Compound & Symmetry & System & Method & Remark & Result \\
\hline
beta-Si3N4 & P63/m & Ta_i center, in its lowest form at each charge & DD-r2SCAN & the supercell may bias an open shell's anisotropy; not checked against measurements & formation energy sensitivity to equibiaxial tensile strain in the (001) plane for the defect with charge 0, ∂E_form/∂ε 50 meV/%; strain derivative of the defect formation energy under uniaxial tension along [100], charge state 0 15 meV/% \\
cubic Y2O3 & Ia-3 & F on O's site next to N on O's site, in its lowest form at each charge & DFT-HSE06 & the pair may not be bound; the supercell may bias an open shell's anisotropy; not checked against measurements & lowest (most negative or least positive) strain derivative of the formation energy among defect orientations, (001) biaxial tension, charge state +3, Fermi level at the valence band maximum -129 meV/%; maximum dE_f/dε over defect orientations for biaxial tensile strain in the (001) plane, q = +3, EF at the VBM 25 meV/%; strain sensitivity of the defect formation energy under [110] uniaxial tensile stress, signed minimum over orientations (q = +3, Fermi level at VBM) -64 meV/%; maximum strain derivative of the defect formation energy over orientations, uniaxial tension along [110], charge state +3, Fermi level at the VBM 42 meV/% \\
ZnGaInO4 & P2/m & Ir_Ga center, with its cations ordered, in its lowest form at each charge & DFT-r2SCAN & the supercell may bias an open shell's anisotropy; not checked against measurements & sensitivity of the defect formation energy to biaxial tensile strain in the (001) plane, charge state +1, electron chemical potential at the VBM -9 meV/%; first derivative of the defect formation energy with respect to tensile strain, [100] uniaxial stress, q = +1, Fermi level pinned at the top of the valence band 26 meV/% \\
monoclinic HfO2 & P21/c & W_Hf-V_O pair, in its lowest form at each charge & DD-r2SCAN & the supercell may bias an open shell's anisotropy; not checked against measurements & sensitivity of the defect formation energy to biaxial tensile strain in the (001) plane, charge state -1, electron chemical potential at the VBM 4 meV/%; first derivative of the defect formation energy with respect to tensile strain, [100] uniaxial stress, q = -1, Fermi level pinned at the top of the valence band -72 meV/% \\
zircon-type HfSiO4 & - & Mn_Hf center, in its lowest form at each charge & DFT-HSE06 & the supercell may bias an open shell's anisotropy; not checked against measurements & formation energy sensitivity to equibiaxial tensile strain in the (001) plane for the defect with charge 0, ∂E_form/∂ε 232 meV/%; minimum ∂E_form/∂ε over orientations, uniaxial tension along [100] with lateral relaxation, charge state 0 109 meV/%; maximum ∂E_form/∂ε over orientations, uniaxial tension along [100] with lateral relaxation, charge state 0 112 meV/% \\
ZrHfO4 & Pc & Mg_Hf center, an ordered alloy, in its lowest form at each charge & DFT-r2SCAN & the supercell may bias an open shell's anisotropy; not checked against measurements & sensitivity of the defect formation energy to biaxial tensile strain in the (001) plane, charge state -1, electron chemical potential at the VBM 31 meV/%; first derivative of the defect formation energy with respect to tensile strain, [100] uniaxial stress, q = -1, Fermi level pinned at the top of the valence band 46 meV/% \\
bixbyite In2O3 & Ia-3 & Mn_In center, in its lowest form at each charge & DFT-HSE06 & the supercell may bias an open shell's anisotropy; not checked against measurements & biaxial strain coefficient of the defect formation energy ((001) plane, tensile positive), lowest value over all orientations, charge state 0 52 meV/%; largest (most positive or least negative) strain derivative of the formation energy among defect orientations, (001) biaxial tension, q = 0 71 meV/%; minimum ∂E_form/∂ε over orientations, uniaxial tension along [110] with lateral relaxation, charge state 0 -26 meV/%; maximum ∂E_form/∂ε over orientations, uniaxial tension along [110] with lateral relaxation, charge state 0 72 meV/% \\
MgO & Fm-3m & V_O-V_O pair, in its lowest form at each charge & DFT-r2SCAN & the supercell may bias an open shell's anisotropy; not checked against measurements & lowest (most negative or least positive) strain derivative of the formation energy among defect orientations, (001) biaxial tension, charge state +1, Fermi level at the valence band maximum -73 meV/%; maximum dE_f/dε over defect orientations for biaxial tensile strain in the (001) plane, q = +1, EF at the VBM -56 meV/%; strain sensitivity of the defect formation energy under [110] uniaxial tensile stress, signed minimum over orientations (q = +1, Fermi level at VBM) -34 meV/%; maximum strain derivative of the defect formation energy over orientations, uniaxial tension along [110], charge state +1, Fermi level at the VBM -21 meV/% \\
rutile GeO2 & - & Ti_Ge center, in its lowest form at each charge & DFT-r2SCAN & the supercell may bias an open shell's anisotropy; not checked against measurements & sensitivity of the defect formation energy to biaxial tensile strain in the (001) plane, charge state -1, electron chemical potential at the VBM -80 meV/%; first derivative of the defect formation energy with respect to tensile strain, [100] uniaxial stress, q = -1, Fermi level pinned at the top of the valence band -21 meV/% \\
rutile SnO2 & - & Zn_Sn center, in its lowest form at each charge & HSEsol & the supercell may bias an open shell's anisotropy; not checked against measurements & sensitivity of the defect formation energy to biaxial tensile strain in the (001) plane, charge state -1, electron chemical potential at the VBM -64 meV/%; first derivative of the defect formation energy with respect to tensile strain, [100] uniaxial stress, q = -1, Fermi level pinned at the top of the valence band -13 meV/% \\
α-quartz SiO2 & P3221 & N_i center, in its lowest form at each charge & DFT-HSE06 & the supercell may bias an open shell's anisotropy; not checked against measurements & formation energy sensitivity to equibiaxial tensile strain in the (001) plane for the defect with charge 0, ∂E_form/∂ε -43 meV/%; minimum ∂E_form/∂ε over orientations, uniaxial tension along [100] with lateral relaxation, charge state 0 -35 meV/%; maximum ∂E_form/∂ε over orientations, uniaxial tension along [100] with lateral relaxation, charge state 0 -5 meV/% \\
hexagonal La2O3 & - & Y_La center, in its lowest form at each charge & DD-r2SCAN & the supercell may bias an open shell's anisotropy; not checked against measurements & sensitivity of the defect formation energy to biaxial tensile strain in the (001) plane, charge state -1, electron chemical potential at the VBM -4 meV/%; strain sensitivity of the defect formation energy under [100] uniaxial tensile stress, signed minimum over orientations (q = -1, Fermi level at VBM) -10 meV/%; maximum strain derivative of the defect formation energy over orientations, uniaxial tension along [100], charge state -1, Fermi level at the VBM 4 meV/% \\
β-Ga2O3 & - & Cl_O-Li_Ga pair, in its lowest form at each charge & DFT-HSE06 & the supercell may bias an open shell's anisotropy; not checked against measurements & formation energy sensitivity to equibiaxial tensile strain in the (001) plane for the defect with charge 0, ∂E_form/∂ε -161 meV/%; strain derivative of the defect formation energy under uniaxial tension along [100], charge state 0 -46 meV/% \\
alpha-Al2O3 & - & Ni_i center, in its lowest form at each charge & DD-r2SCAN & the supercell may bias an open shell's anisotropy; not checked against measurements & sensitivity of the defect formation energy to biaxial tensile strain in the (001) plane, charge state +1, electron chemical potential at the VBM -95 meV/%; strain sensitivity of the defect formation energy under [100] uniaxial tensile stress, signed minimum over orientations (q = +1, Fermi level at VBM) -58 meV/%; maximum strain derivative of the defect formation energy over orientations, uniaxial tension along [100], charge state +1, Fermi level at the VBM -19 meV/% \\
monoclinic ZrO2 & P21/c & Cu_Zr center, in its lowest form at each charge & DFT-HSE06 & the supercell may bias an open shell's anisotropy; not checked against measurements & sensitivity of the defect formation energy to biaxial tensile strain in the (001) plane, charge state -2, electron chemical potential at the VBM -134 meV/%; first derivative of the defect formation energy with respect to tensile strain, [100] uniaxial stress, q = -2, Fermi level pinned at the top of the valence band -61 meV/% \\